DFT results

With EAM (force field), we obtain for AgCuTi₄ (space group P4/mmm) (in the Ti₄AuAg lattice) (remark: doubtful: it relaxed to a cell whose proportions differ from the given one's by over 8%; without LO-TO splitting) a highest zone-center phonon of 237 cm⁻¹.